Calculated properties

When an individual W adatom on Cu(110) at +1.5% (tensile) in-plane biaxial strain is calculated with transition-state theory on RPBE with r²SCAN+rVV10's prefactor (remark: not checked against measurements; the adatom is metastable, as it's lower once it enters or rearranges the surface; functionals disagree on its spin; the prefactor is assumed, and may be tenfold off), the surface exchange rate per path for the adatom at 25 °C is 9.5e+10 s⁻¹. When an individual V atom on the (100) surface of Pd is calculated with transition-state theory on RPBE with PBEsol's prefactor (remark: the same calculation in r2SCAN+rVV10 missed its lab check on barriers; the adatom is metastable, as it's lower once it enters or rearranges the surface; the program warned about an electronic state; the slab's magnetism may be an artefact; the prefactor is assumed, and may be tenfold off; only a scale, as the barrier is under 3 kT), the surface exchange rate per path for the adatom at 25 °C is 1.7e+12 s⁻¹, the surface exchange rate per path for the adatom at 100 °C is 2.2e+12 s⁻¹, the surface exchange rate per path for the adatom at 250 °C is 3e+12 s⁻¹ and the surface exchange rate per path for the adatom at 400 °C is 3.6e+12 s⁻¹. We ran transition-state theory on r²SCAN+rVV10 on an individual Nb atom on the (100) surface of Al (remark: this method missed its lab check on barriers; the adatom is metastable, as it's lower once it enters or rearranges the surface; functionals disagree on its spin; the prefactor is assumed, and may be tenfold off) and found that its surface exchange rate per path for the adatom at 25 °C is 2.7e+08 s⁻¹, its surface exchange rate per path for the adatom at 100 °C is 2.5e+09 s⁻¹, its surface exchange rate per path for the adatom at 250 °C is 3.6e+10 s⁻¹ and its surface exchange rate per path for the adatom at 400 °C is 1.6e+11 s⁻¹. When an individual Ir atom on the (0001) surface of Zr is calculated with transition-state theory on PBEsol (remark: the same calculation in r2SCAN+rVV10 missed its lab check on barriers; the adatom is metastable, as it's lower once it enters or rearranges the surface; probably depends on the cell's size; the prefactor is assumed, and may be tenfold off), the surface exchange rate per path for the adatom at 25 °C is 0.00046 s⁻¹, the surface exchange rate per path for the adatom at 100 °C is 0.67 s⁻¹, the surface exchange rate per path for the adatom at 250 °C is 2700 s⁻¹ and the surface exchange rate per path for the adatom at 400 °C is 270000 s⁻¹. We ran transition-state theory on PBEsol with r²SCAN+rVV10's prefactor on a single Ru adatom on Ta(110) with Pb in a quarter of its top layer (remark: not checked against measurements; the added element's arrangement is assumed; the prefactor is assumed, and may be tenfold off) and found that its surface exchange rate per path for the adatom at 25 °C is 0.0078 s⁻¹, its surface exchange rate per path for the adatom at 100 °C is 6.4 s⁻¹, its surface exchange rate per path for the adatom at 250 °C is 14000 s⁻¹ and its surface exchange rate per path for the adatom at 400 °C is 950000 s⁻¹. When a single Cu adatom on one layer of pseudomorphic Ru on Mo(110) is calculated with transition-state theory on PBEsol with r²SCAN+rVV10's prefactor (remark: not checked against measurements; the added element's arrangement is assumed; the prefactor is assumed, and may be tenfold off), the surface exchange rate per path for the adatom at 25 °C is 0.00080 s⁻¹, the surface exchange rate per path for the adatom at 100 °C is 1.1 s⁻¹, the surface exchange rate per path for the adatom at 250 °C is 4400 s⁻¹ and the surface exchange rate per path for the adatom at 400 °C is 430000 s⁻¹. We ran transition-state theory on RPBE with PBEsol's prefactor on an individual Ti adatom on Pt(111) at +3% (tensile) in-plane biaxial strain (remark: not checked against measurements; the prefactor is assumed, and may be tenfold off) and found that its surface exchange rate per path for the adatom at 25 °C is 220000 s⁻¹, its surface exchange rate per path for the adatom at 100 °C is 6.5e+06 s⁻¹, its surface exchange rate per path for the adatom at 250 °C is 3.1e+08 s⁻¹ and its surface exchange rate per path for the adatom at 400 °C is 2.6e+09 s⁻¹. We ran transition-state theory on RPBE with PBEsol's prefactor on an individual Nb atom on the (211) surface of W (remark: the same calculation in r2SCAN+rVV10 missed its lab check on barriers; the prefactor is assumed, and may be tenfold off) and found that its surface exchange rate per path for the adatom at 25 °C is 7.5e-21 s⁻¹, its surface exchange rate per path for the adatom at 100 °C is 2.6e-14 s⁻¹, its surface exchange rate per path for the adatom at 250 °C is 7.5e-07 s⁻¹ and its surface exchange rate per path for the adatom at 400 °C is 0.010 s⁻¹. When an individual Ta atom on the (110) surface of Ir is calculated with transition-state theory on r²SCAN+rVV10 with PBEsol's prefactor (remark: this method missed its lab check on barriers; the program warned about an electronic state; the slab's magnetism may be an artefact; the prefactor is assumed, and may be tenfold off), the surface exchange rate per path for the adatom at 25 °C is 0.0041 s⁻¹, the surface exchange rate per path for the adatom at 100 °C is 3.5 s⁻¹, the surface exchange rate per path for the adatom at 250 °C is 7600 s⁻¹ and the surface exchange rate per path for the adatom at 400 °C is 540000 s⁻¹.